First-principles data

| Compound | Space group | Case | Method | Result |
|---|---|---|---|---|
| C1 Hf5 N7 Nb3 | Pm, No. 6 | neutral carbon interstitial, simulation box of 32 atoms | DFT-LDA | density of states within about 0.4 eV of the Fermi energy 0.325 states/eV per atom |
| Fe1 Nb3 Zr2 | R-3m, No. 166 | manganese-on-niobium substitution, sublattice concentration 1/12 | GGA-PBEsol | density of states within about 0.4 eV of the Fermi energy 0.950 states/eV per atom; spin polarization P close to the Fermi level 0.92 % |
| Al1 Mo3 Pt1 Ti3 | R3, No. 146 | cadmium-on-aluminum substitution, sublattice concentration 1/4 | HISS | density of states within about 0.4 eV of the Fermi energy 0.551 states/eV per atom |
| C1 Mo1 V1 | P3m1, No. 156 | rhenium-on-molybdenum substitution, doped with 11.1% rhenium | vdW-DF | density of states within about 0.4 eV of the Fermi energy 0.517 states/eV per atom |
| β-Ti3Au | Pm-3n | Co substituting for Ti, 1 in 24 | HSE06 hybrid DFT | density of states within about 0.4 eV of the Fermi energy 0.562 states/eV per atom |
| Ga2 La1 Y1 | P4/mmm, No. 123 | mercury-on-gallium substitution, sublattice concentration 1/16 | HSE06 hybrid DFT | density of states within about 0.4 eV of the Fermi energy 0.425 states/eV per atom |
| In4 Sb3 Se1 | I-42m, No. 121 | neutral indium on the selenium site, simulation box of 32 atoms | GGA-PBEsol | density of states within about 0.4 eV of the Fermi energy 0.187 states/eV per atom |
| N2 Ti4 Zn1 | Cmcm, No. 63 | neutral carbon interstitial, simulation box of 42 atoms | DFT-LDA | density of states within about 0.4 eV of the Fermi energy 0.464 states/eV per atom |